Calculated properties

Q: What does rigid-ion Morse (force field) give for Sc2ZnSnO6 [R3]?
A: The softest optical mode frequency at q = 0 (negative if unstable) is 134.3 1/cm.